DFT results

When the Ag3In2La(10-10) surface (P63/mmc, #194) (12.4 Å film) is calculated with HSE06, the electron work function is 4.2 eV. We ran PBEsol on the O4PdPtRb2(0 1 0) surface (Amm2, #38) (4.9 Å film) and found that its electron work function is 3.1 eV. We ran LDA on the LaMnP2Ru(1 0 0) surface (I-4m2, #119) (10.0 Å film) and found that its electron work function is 4.2 eV. When the AgHfMgZr(1 1 0) surface (P4mm, #99) (8.9 Å film) is calculated with PBEsol, the electron work function is 3.8 eV. When the Si4Y3Zn2(0 0 1) surface (C2/m, #12) (15.7 Å film) is calculated with optB88-vdW, the electron work function is 4.6 eV. We ran r2SCAN on a (001) film of Mg4Y3Cu2 (about 8 Å thick (on the ordered crystal's own axes), with Sc for the outermost Y) and found that its electron work function is 3.3 eV. We ran PBEsol on the NiSbSn(0001) surface (R-3m, #166) (21.1 Å film) and found that its electron work function is 4.6 eV. When the MgRh4Sb2Y(11-20) surface (R-3m, #166) (6.7 Å film) is calculated with HSE06 (remark: doubtful: the cells may differ in a second way, such as a distortion that only some of them made, so their differences needn't come from the stated change), the electron work function is 4.2 eV. We ran HSE06 on the Ba2MgSr(1 1 0) surface (P4/mmm, #123) (9.2 Å film) and found that its electron work function is 2.5 eV. When the Mg3Pd(11-20) surface (P63/mmc, #194) (6.9 Å film) is calculated with LDA, the electron work function is 4.0 eV. When a (010)-oriented film of OZr2 (about 8 Å thick, with Sn for the outermost Zr) is calculated with MS1, the electron work function is 4.2 eV. When the Bi2Fe(1 0 1) surface (I4/mcm, #140) (6.5 Å film) is calculated with HSE06 (remark: doubtful), the electron work function is 4.2 eV. When the (110) surface of Mg2Sc2Pd (I4/mmm) (9.2 Å film) is calculated with r2SCAN-L, the electron work function is 3.4 eV. When the (110) surface of GdRhSi (Pnma) (3.7 Å film) is calculated with r2SCAN, the electron work function is 3.3 eV. We ran PBEsol on the (100) surface of YTi2Ga2 (I4/mmm) (4.0 Å film) and found that its electron work function is 3.8 eV. When the Al2CuNi(1 1 0) surface (Fm-3m, #225) (8.2 Å film) is calculated with r2SCAN+rVV10, the electron work function is 4.8 eV. When the (11-20) surface of BaRh2In (R-3m) (4.6 Å film) is calculated with HSE06, the electron work function is 3.5 eV. We ran LDA on the AsAuZr4(1 0 1) surface (P4/mcc, #124) (8.4 Å film) and found that its electron work function is 3.4 eV. When a (001)-oriented film of Co4Fe3 (about 10 Å thick ({100} on the underlying cubic axes)) is calculated with r2SCAN, the electron work function is 4.0 eV. When a Na_Ca center in a sheet of AtCaF (1 in 8) is calculated with GAM (remark: doubtful), the electron work function is 5.6 eV. When the B4FeTa(11-20) surface (P6/mmm, #191) (7.7 Å film) is calculated with r2SCAN+rVV10 (remark: doubtful: the cells may be in different spin or electronic states, so their differences needn't come from the stated change), the electron work function is 4.7 eV. We ran r2SCAN on a (010)-oriented film of TaW3 (about 9 Å thick ({110} on the underlying cubic axes), with Ti for the outermost Ta) and found that its electron work function is 4.7 eV. When the CoGeSc2Si(0 1 0) surface (C2/m, #12) (7.9 Å film) is calculated with PBEsol, the electron work function is 4.1 eV. We ran rVV10 on a (111)-oriented film of NNi6Pd2 (about 8 Å thick (on the ordered crystal's own axes)) and found that its electron work function is 5.4 eV. We ran r2SCAN on the Al4CoCu2(1 1 0) surface (C2/m, #12) (7.9 Å film) and found that its electron work function is 4.3 eV. When a (001) film of Ba3Pd3Cu (about 15 Å thick (on the ordered crystal's own axes), with Rh for the outermost Pd) is calculated with r2SCAN, the electron work function is 2.5 eV. We ran PBEsol on the Ba2Cu3O2Se2(1 0 0) surface (I4/mmm, #139) (8.0 Å film) (remark: doubtful) and found that its electron work function is 4.3 eV. We ran LDA on a (100)-oriented film of As2Cu2Sr (about 11 Å thick (on the ordered crystal's own axes)) and found that its electron work function is 4.2 eV. When the Fe2Mn5Ni3(1 0 1) surface (P4/mmm, #123) (11.2 Å film) is calculated with PBEsol, the electron work function is 4.1 eV. When the Ba3LaS4(0 1 0) surface (P2/c, #13) (8.7 Å film) is calculated with HISS, the electron work function is 1.5 eV. When the C3NbSi2(0 1 0) surface (Imm2, #44) (9.7 Å film) is calculated with v2-sregTM, the electron work function is 5.4 eV. When the (010) surface of BaCu2Al (Pmmn) (3.5 Å film) is calculated with PBEsol, the electron work function is 3.6 eV.